Y$_2$(SO$_4$)$_3$ (space group Pbcn, orthorhombic); r²SCAN; static dielectric constant κ: 6.2
RbLuF$_4$ (space group Cmcm, orthorhombic); r²SCAN; static dielectric constant κ: 6.6
Li$_5$Nb$_5$W$_3$O$_{24}$ (space group R3, rhombohedral); r²SCAN; static dielectric constant κ: 38.7
Tl2Te2Se (space group Pnma); r²SCAN; static dielectric constant κ: 51.5
epsilon-VO(PO$_4$) (space group Cc, monoclinic); r²SCAN; static dielectric constant κ: 12.2
Li$_2$CN$_2$ (space group I4/mmm, tetragonal); r²SCAN+D4; static dielectric constant κ: 5.0
KI$_2$Cl (space group P2/m, monoclinic); r²SCAN+rVV10; static dielectric constant κ: 18.8
KCaBi (space group P4/nmm, tetragonal); r²SCAN+rVV10; static dielectric constant κ: 11.9
K$_3$SbS$_4$ (space group I$\bar{4}$3m, cubic); r²SCAN; static dielectric constant κ: 7.9
MgB$_2$O$_4$ (space group Pbcn, orthorhombic); HSE; static dielectric constant κ: 6.0
K2NiF4-type Ba$_2$PbO$_4$; r²SCAN; static dielectric constant κ: 26.6
BiSbS$_3$ (space group P2$_1$/m, monoclinic); r²SCAN; static dielectric constant κ: 71.2
Rb$_2$NiF$_6$ (space group Fm$\bar{3}$m, cubic); r²SCAN; static dielectric constant κ: 4.6
KNbB2O6 (space group Cm); r²SCAN+rVV10; static dielectric constant κ: 13.2
CsHfIO$_6$ (space group Imma, orthorhombic); r²SCAN+rVV10; static dielectric constant κ: 16.4
Ba$_2$ZnF$_6$ (space group I4/mmm, tetragonal); HSE; static dielectric constant κ: 23.0
Si2O(PO4)2 (space group I4/m); r²SCAN; static dielectric constant κ: 4.6
K$_3$V(O$_2$)$_4$ (space group I$\bar{4}$2m, tetragonal); r²SCAN; static dielectric constant κ: 9.4
Sr$_2$ClF$_3$ (space group P$\bar{3}$m1, trigonal); r²SCAN; static dielectric constant κ: 9.7
CaPa$_2$N$_4$ (space group Cmcm, orthorhombic); r²SCAN; static dielectric constant κ: 38.9
RbTi$_2$N$_3$ (space group P$\bar{3}$m1, trigonal); r²SCAN; static dielectric constant κ: 157.2
CoLiO2 (space group R3m); r²SCAN+U; static dielectric constant κ: 13.7
GeCl$_3$ (space group R$\bar{3}$, rhombohedral); r²SCAN+D4; static dielectric constant κ: 3.5
ordered K$_{1.5}$Na$_{0.5}$NiSe$_2$ (space group Pmm2, orthorhombic); r²SCAN+rVV10; static dielectric constant κ: 11.2